DFT results

CCSD(T)//ωB97X-D3(BJ) predicts that the gas-phase dissociative electron attachment e⁻ + SbH2(tBu) → SbH2 + tBu⁻ (remark: not checked against measurements) has a thermochemical reaction threshold ΔE(0 K) of 2.10 eV.
r2SCAN on HSE06 geometries predicts that Ge_Si–F_i in quartz (silica) [P3221] (charge 0, spin 1/2, about C1 symmetry, nucleus: F with 1 Ge at 1.82 Å and 1 O at 2.02 Å, part of the defect, 2.02 Å from the atom with the most spin) (remark: HSE06, which gave the structure, may spread the hole too far; in a test radical the isotropic part was over 25% off the all-electron value) has a Fermi contact hyperfine constant for ¹⁹F of 348 MHz and an axial component b of the fluorine-19 hyperfine interaction (A∥ = a_iso + 2b) of 482 MHz.
PBEsol (partly with r2SCAN force constants) + T-matrix and Boltzmann transport gives the Na_Ga defect in GaN (gallium nitride) (charge -2, no free-carrier scattering, averaged over directions) (remark: the same calculation in r2SCAN missed its lab check on dopants that give free carriers; the defect's scattering is probably a little low) a lattice thermal conductivity at 300 K for a defect concentration of 1 × 10¹⁷ cm⁻³ of 224 W/mK, a phonon heat conductivity for 1 × 10¹⁸ defects per cubic centimetre at 300 K of 222 W/mK, a phonon thermal conductivity at 300 K and a defect density of 1 × 10¹⁹ cm⁻³ of 204 W/mK, a phonon thermal conductivity at 300 K and a defect density of 1 × 10²⁰ cm⁻³ of 127 W/mK and a κ_lat(300 K) at a defect concentration of 1×10²¹ cm⁻³ of 44.1 W/mK.
a collision-limit estimate on PBE0-D3(BJ) predicts that the gas-phase reaction GaCl2(Me-amd) → GaCl2 + Me-amd (Me-amd: N,N'-dimethylacetamidinato) (remark: not checked against measurements) has a log10 of the upper-bound first-order rate constant (s⁻¹) in the high-pressure limit at 200 °C of -23.5, a log10 of the upper-bound first-order rate constant (s⁻¹) in the high-pressure limit at 300 °C of -16.0 and a log10 of the upper-bound first-order rate constant (s⁻¹) in the high-pressure limit at 400 °C of -10.7.
r2SCAN+rVV10 gives a vacuum-separated HfO2 (-111) slab containing 6 cation layers and constructed from the monoclinic structure (space group P21/c) (bare, doped with 1 Ti for Hf per 44 Å² cell, dopants in the second cation layer) (remark: this method missed its lab check) a Ti seg. energy vs. mid-film position (favorable when negative) of 0.008 eV per Ti.
LAK on r2SCAN geometries predicts that an O atom (bonded to 1 In, 2 Ga and 1 Zn; 3.00 Å from the defect) at an O vacancy (charge +2; the missing O was bonded to 1 In, 1 Ga and 1 Zn; nearest metals Zn at 2.0 Å, Ga at 2.5 Å, In at 2.5 Å, Zn at 3.2 Å and Ga at 3.6 Å) in amorphous In-Ga-Zn oxide (In:Ga:Zn = 4:2:3) (remark: such values missed their lab check; a learned potential made the glass) has a ¹⁷O quadrupolar coupling constant C_Q of -3.03 MHz.
rev-vdW-DF2 predicts that CoSi2(110) slab with Co/Si termination and a NH adsorbate layer (1.21 nm² cell) (remark: not checked against measurements; the surface itself rearranges; the thin slab's top layer has slid) has an average formation energy per adsorbate with respect to NH3 and H2 gases, 15.7 adsorbates/nm² of -0.10 eV.
r2SCAN+rVV10 on rev-vdW-DF2 geometries gives one tungsten atom on an unsupported, defect-free monolayer of 1H-TaS2 (remark: this method missed its lab check; noisy, as this method makes the sheet falsely magnetic) a binding energy at the most stable site, relative to the free atom (positive = bound) of 5.89 eV and an energy at the penetration transition state, referenced to the free atom of -3.23 eV.
r2SCAN-D4/SMD//B3LYP-D4 with 12 explicit outer waters predicts that the aqueous equilibrium [Co(H2O)6]²⁺ + C2H4NO2⁻ ⇌ [Co(C2H4NO2)(H2O)4]⁺ + 2 H2O (ligand, in any protonation state: acetohydroxamate) (remark: the same calculation in ωB97M-V/SMD missed its lab check; the method's mean absolute error on like measurements is 1.9 log units) has a log10 of the complex formation constant at 25 °C of 8.2.
TASK gives interstitial H near the interface of amorphous ZrO2 on amorphous SiO2 (1.3 Å into the amorphous SiO2 from interface 1, bonded to 1 O at charge +1, bonded to 1 Si at charge -1) (remark: one site in one model; its depth differs with its charge; the same calculation in HSE06 missed its lab check) an ε(+1/-1) − E_VBM, a-ZrO2 of 3.27 eV.
scalar-relativistic MP2 gives a pair of neutral Mg and Ti atoms in vacuum (lowest electronic state found, head-on collision, by centre-of-mass energy) (remark: not checked against measurements) a distance of closest approach at 1 eV of 2.340 Å, a distance of closest approach at 3 eV of 1.948 Å, a distance of closest approach at 10 eV of 1.506 Å, a distance of closest approach at 30 eV of 1.201 Å, a distance of closest approach at 100 eV of 0.906 Å and a distance of closest approach at 300 eV of 0.627 Å.
r2SCAN on HSE06 geometries gives B on C's site next to a vacancy of C in C [Fd-3m] (charge 0, spin 1/2, about Cs symmetry, nucleus: C with 4 C at 1.50 to 1.56 Å, 1.5 Å from the atom with the most spin, mean of 2 alike) (remark: may be spin-contaminated) a net spin within the atom's Voronoi cell of -0.006 electrons.
r2SCAN+rVV10 gives a gain peak (mostly the antisymmetric C-H stretch of CH3 bonded to Si) in the infrared difference spectrum (after less before, reacting groups only, field normal to the surface, 20 cm-1 line width) of the step Si-H* + SiMe3(NMe2) → Si-SiMe3* + HNMe2 on H-terminated 4H-SiC(0001) (one H per surface Si atom) (1.0 nm² cell) (remark: not checked against measurements; the product may have lower forms) a per-cell gain in infrared absorption intensity, given as that of one equally tall line of 13 km/mol.
HSE06 on r2SCAN geometries predicts that the intrinsic stacking fault on (111) in a random diamond-cubic Si0.917Ge0.083 alloy (without segregation) (remark: the same calculation in r2SCAN missed its lab check) has a SFE of 52.6 mJ/m².
r2SCAN meta-GGA gives HfMo2 [P63/mmc] a cell length a of 5.350 Å and a unit-cell parameter c of 17.354 Å. Measurements on HfMo2 (P63/mmc) find a = 5.345, c = 17.36 Å (MgNi2 type (C36)).
scalar-relativistic CCSD(T) predicts that a pair of neutral Ne and Tc atoms in vacuum (lowest electronic state found, relative to the separate atoms) (remark: not checked against measurements) has an interaction energy at a separation of 2.2 Å of 0.822 eV, an interaction energy at a separation of 2.4 Å of 0.495 eV, an interaction energy at a separation of 2.6 Å of 0.305 eV and an interaction energy at a separation of 2.8 Å of 0.187 eV.
PBEsol on r2SCAN geometries gives [10-1](101) slip in tetragonal SnO2 (tin dioxide) [P42/mnm] (between atomic planes 1.03 Å apart) (remark: not checked against measurements) an unstable stacking energy, atoms relaxed laterally as well as along the fault normal of 2899 mJ/m².
rev-vdW-DF2 gives Al_2 cluster on monolayer MoS2 (lowest form found, unreacted with the surface) (remark: the same calculation in r2SCAN+rVV10 missed its lab check) a per-atom dissociation energy of the supported cluster into isolated adatoms of 0.17 eV, an E_(N−1) + E1 − EN (adsorbed clusters and isolated adatom) of 0.34 eV, an excess energy per atom relative to the bulk metal of 1.66 eV and an Eb/n relative to isolated gas-phase atoms (positive = bound) of 1.69 eV.
ωB97M-V//r2SCAN+rVV10 predicts that the reaction Ru(C5H5)* + H2 → RuH* + CpH on amorphous HfO2 with 6.7 OH per nm², carrying the product of O-H* + RuCp2 → O-Ru(C5H5)* + CpH (1.19 nm² cell) (remark: not checked against measurements; a structure isn't fully relaxed; one patch of a glass that a learned potential made; the reference surface relaxed to a lower form) has a reaction energy from the separated reactants to the separated products of 3.56 eV.
ωB97X-D3(BJ) predicts that the insertion reaction SiHCl3 + SiH2 → SiH2ClSiHCl2 in the gas phase has a R_Si–Cl (reacting bond in reactant 1) of 2.03 Å, a Si-Cl Mayer BO (reacting bond, reactant 1) of 1.22 and a Hirshfeld charge of Si in the first reactant of 0.35 e.
DFT-LDA predicts that polar orthorhombic (Pca21) ZrO2 with Ce on 18.8% of the cation sites (stress-free, one quasi-random Zr26Ce6O64 cell, single domain, axis 1 the long one and 3 along the polarization as counted from fluorite) (remark: not checked against measurements) has a d33 of -3.6 pm/V, a d31 of 3.6 pm/V, a d32 of -2.5 pm/V, a d15 of 0.8 pm/V, a d24 of 12.1 pm/V and a thin-film piezoelectric coefficient d33,f along c, substrate-clamped of -3.29 pm/V.
r2SCAN with a full core hole gives an O atom (neighbours Ga at 1.85 Å (which has 4 O), In at 2.11 Å (5 O), In at 2.13 Å (6 O)) in amorphous In-Ga-Zn oxide (In:Ga:Zn = 3:1:2) (defect-free, quenched sample 4, 1 eV broadening, energy scale calibrated to ZnO's measured peak) (remark: such values missed their lab check; a learned potential made the glass) a photon energy at which the O K-edge absorption cross section first reaches 0.25 Mb of 531.83 eV, an O K-edge XAS centroid (528–548 eV) of 538.38 eV, an O K-edge XAS peak position (1st of 2 peaks) of 534.3 eV and an energy of the 2nd of 2 maxima in the oxygen K-edge X-ray absorption spectrum of 537.3 eV.
ωB97M-V/SMD//B3LYP-D4 with 12 explicit outer waters predicts that [CuBr(H2O)4]+ (solvent: water) (square pyramidal, doublet) has a summed IAO partial charge of the outer waters of 0.41 e.
r2SCAN-D4//PBE0-D3(BJ) predicts that the gas-phase reaction InMe2(Me-amd) → InMe(Me-amd) + Me (Me-amd: N,N'-dimethylacetamidinato) (remark: not checked against measurements) has a bond dissociation enthalpy at 298 K of 245.3 kJ/mol.
DFT (PBEsol) gives ordered Ga-for-Al substitution (1 per 6 Al sites) in AlN (aluminum nitride) [P63mc] (wurtzite structure, neutral Al5GaN6 cell of symmetry P31m, in tension along [0001], other stresses relaxed) a true tensile stress at 1% strain of 3.34 GPa, a true tensile stress at 2.5% strain of 8.43 GPa, a true tensile stress at 5% strain of 16.9 GPa, a true tensile stress at 7.5% strain of 24.9 GPa, a true tensile stress at 10% strain of 31.8 GPa and a true tensile stress at 12.5% strain of 37.0 GPa.
r2SCAN meta-GGA predicts that a vacancy of O in rutile TiO2 [P42/mnm] (charge +2) (remark: such values missed their lab check, which had only other elements) has an initial-state Ti 2p BE shift vs. the perfect crystal (avg. of 2 atoms, 2.2 Å from defect center) of -0.37 eV and an initial-state Ti 2p core-level binding energy shift relative to the pristine crystal for an atom 2.3 Å from the defect center of -0.43 eV.
DFT (PBEsol) predicts that the Ti_i defect in cubic NiSi2 (nickel disilicide) [Fm-3m] (remark: not checked against measurements; the real crystal may never be dilute in its defects) has a formation energy relative to the most stable Ti site in the extreme Ni-rich limit, where a native defect has zero formation energy of 0.00 eV, a formation energy relative to the most stable Ti site in the extreme Si-rich limit, where a native defect has zero formation energy of 0.00 eV and a defect formation energy relative to the lowest-energy Ti site, with chemical potentials halfway between their extremes of 0.00 eV.
rev-vdW-DF2 predicts that the elementary step CHCO* → CHC* + O* on O-covered Rh(111) with 6.0 preadsorbed O atoms per nm² (1.01 nm² cell) (remark: not checked against measurements) has a reaction energy for separately adsorbed reactants and products of 1.04 eV.
HSE06 hybrid DFT predicts that Li_Zn–V_Zn in ZnO (zinc oxide) (in the lowest form on its migration path) (remark: the pair may not be bound; a rival form or path lies close; not checked against measurements) has a lowest of the three principal elastic dipole components, charge -3, Fermi level pinned to the VBM (positive = lattice dilation) of 0.5 eV, an elastic dipole P_mid (intermediate eigenvalue, positive for outward expansion of the crystal), charge -3, EF = VBM of 0.7 eV and a maximum eigenvalue of the elastic dipole tensor Pij for q = -3 and EF = E_VBM (positive = expansive) of 1.2 eV.
rev-vdW-DF2 predicts that the reaction Ni(CH2CHCH)(Cp)* → Ni(Cp)* + CH2CHCH* on Ni-terminated δ-Ni2Si(100) (axes b < a < c) has a length of the breaking Ni-C bond in the transition state of 2.66 Å, a magnitude of the TS imaginary frequency with the slab atoms held fixed of 112 cm⁻¹, a net Bader charge of the adsorbate at the transition state of -0.80 e and a ZPE correction to the forward barrier of -0.04 eV.
HSE06 hybrid DFT predicts that the Y_Si defect in Si (silicon) (in its lowest form at each charge) has a P_min (q = 0), lowest principal value of the elastic dipole tensor Pij (P > 0 for expansion) of 4.8 eV, an intermediate eigenvalue of the elastic dipole tensor in charge state 0 (positive for lattice expansion) of 6.1 eV and a P1 in the 0 charge state (elastic dipole principal values ordered P1 ≥ P2 ≥ P3, positive for dilatation of the crystal) of 10.1 eV.
r2SCAN meta-GGA predicts that interstitial B at the Σ5 (310)[001] symmetric tilt grain boundary in θ-CuAl2 (one solute atom per 0.91 nm²) (remark: not checked against measurements) has a Rice-Wang strengthening energy per solute atom (positive = strengthening, negative = embrittling), solute in its most stable site on either fracture surface of -0.21 eV, a solute-induced change in work of separation, with the solute at its most stable site on either fracture surface of -0.04 J/m^2 and a fracture-surface segregation energy, lowest over the sites of both surfaces, relative to interstitial solute in bulk CuAl2 (negative = attractive) of -0.52 eV.